Simulation summary

1. TlAlS2 (No. 12): HSE06 hybrid DFT E_form -1.0 eV atom⁻¹
2. Rb2CaHf8N12 (C2/m): r2SCAN meta-GGA net spin moment 0.0 Bohr magnetons per atom
3. LiTl2InCl6 (Fm-3m), (110) surface, against: GaAs: band alignment (HSE06, as a correction to r²SCAN+rVV10) HSE06 conduction band offset relative to GaAs -0.09 eV, E_v(GaAs) − E_v at the HSE06 level 3.01 eV, lowest carrier injection barrier from GaAs calculated with the HSE06 hybrid functional -0.09 eV
4. CH3|Si2|H at +0.7% strain with 8.5×10¹² electrons per cm²: our DFT code (LDA, charged gate) Stark shift of the band gap -2 meV, V_G 2.18 V, capacitive equivalent thickness 1.65 nm
5. Rh on Rh(100), at 520 K and 0.05 ML/s: PBE barriers and bonds in kinetic Monte Carlo log10 of the island density in cm⁻² 12.75, bare seed fraction at 1 ML 11.0 %
6. La2CeO4S (R-3m), ion: O, by: vacancy, directions: 1: r²SCAN+U (on a learned potential's structures, which DFT didn't relax again where its forces were small, with any size correction from that potential's own relaxations) E_m(V_O) 0.28 eV
7. TbCuAs2 (No. 129): r2SCAN meta-GGA (remark: 4f moments left out) net spin moment 0.0 Bohr magnetons per atom
8. Ru: the Ru(0001) surface with 4 N added, structure b5dd9d: our DFT code (PBEsol) net change in energy since the start -1.30 eV
9. Ca2Ir3Si(10-11) surface (No. 166): r2SCAN meta-GGA work function 2.7 eV
10. cation-first MgCd3Se4-on-GaIn3As4 heterojunction at a strain of +0%: GGA-PBEsol barrier layer strain (absolute value) 1.08 %
11. LaRhGe(20-1) surface (No. 14): r2SCAN meta-GGA work function 2.9 eV
12. AuTaS2 (P-6m2): GGA-PBE E_form -0.8 eV atom⁻¹
13. ZrO2: monoclinic ZrO2 with 1 C and 1 Y added, and 1 Zr removed, in charge state −1, structure 4186ea: our DFT code (PBEsol) net change in energy since the start 0.48 eV
14. Na3B2H6(BH4) (No. 6): r2SCAN meta-GGA theoretical density 1.06 g/cm³, decomposition energy ΔE_d (compound minus competing phases) 28 meV/atom, cohesive energy 3.17 eV atom⁻¹
15. Th2Pb2C (P-3m1): r2SCAN meta-GGA volume 26 Å3/atom
16. Cu2MgGeTe4 (I-4): r²SCAN+rVV10 volume 28 Å3/atom
17. ThOSe (P4/nmm), (001) surface: the study of adsorption in HSE06 (starting from r²SCAN+rVV10's structures) E_ads of CO (HSE06) -0.43 eV
18. Gd3CNBr (No. 156): r2SCAN meta-GGA theoretical density 8.20 g/cm³, decomposition energy ΔE_d (compound minus competing phases) 55 meV/atom, cohesive energy 5.58 eV atom⁻¹, density of states at the Fermi energy 0.19 per eV per atom
19. NdNiSb2 (No. 129): r2SCAN meta-GGA volume 24 Å3/atom
20. Ca2SiO4 (Pna21): r2SCAN meta-GGA E_form -3.3 eV atom⁻¹ [measured: Ca2SiO4 (β (larnite), P21/c): formation enthalpy -2255 kJ/mol (298.15 K)]
21. LiHg3 (No. 194): r2SCAN meta-GGA theoretical density 11.76 g/cm³, decomposition energy ΔE_d (compound minus competing phases) 7 meV/atom, cohesive energy 0.95 eV atom⁻¹, density of states at the Fermi energy 0.27 per eV per atom
22. 3C polytype of SiC containing 10^20.4 Al dopant atoms/cm³ after growth at 1725 °C in a 10^−1 bar hydrogen ambient with anion share 0.9: VASP (PBEsol with hybrid band edges) (remark: hydrogen from H2 or its compound with the anion, whichever gives it the lower chemical potential) log10 of the hole concentration in cm⁻³ 20.30, acceptor energy level 0.0839 eV, log₁₀(solubility/cm⁻³) 19.59, thermodynamic supersaturation 0.582 eV
23. 1 µm AlGaAs2 film with a doping density of 1 × 10^15 cm^-3: diode avalanche simulation with ionisation coefficients from HSE06-matched PBE bands and PBE phonons reverse breakdown voltage 38.8 V
24. ThAl2Si2 (No. 139): r2SCAN meta-GGA theoretical density 6.15 g/cm³, decomposition energy ΔE_d (compound minus competing phases) 45 meV/atom, cohesive energy 4.83 eV atom⁻¹, density of states at the Fermi energy 0.64 per eV per atom
25. Y2AcPd (Pnma): r2SCAN meta-GGA theoretical density 6.77 g/cm³, decomposition energy ΔE_d (compound minus competing phases) 37 meV/atom, cohesive energy 4.40 eV atom⁻¹, density of states at the Fermi energy 0.90 per eV per atom
26. PrMgGe(112) surface (No. 129): r2SCAN meta-GGA work function 3.4 eV
27. Li2MgIr (F-43m), (110) surface: r2SCAN meta-GGA γ_surf 1.1 J/m^2
28. L1_2-type compound Al3Sc at a richness in scandium of 0.8: our DFT code (PBE, five facets) contribution of {100} facets to the total surface area 38.3 %, percentage of dominant facets 53.3 %, average work function 4.02 eV, average surface stress τ_avg 1.29 N/m
29. Ba3Al2Si2H4(0001) surface (No. 166): r²SCAN+rVV10 γ_surf 0.4 J/m^2
30. YOBr (Pmmn): PBEsol, at the ground state's structure estimated energy of the trivalent cerium 5d state below the bottom of the conduction band 0.96 eV
31. SrAl2S4 (No. 87): r2SCAN meta-GGA net spin moment 0.0 Bohr magnetons per atom
32. Si: silicon with 1 C and 2 In added, and 2 Si removed, structure 34afb0: r2SCAN meta-GGA net change in energy since the start -1.81 eV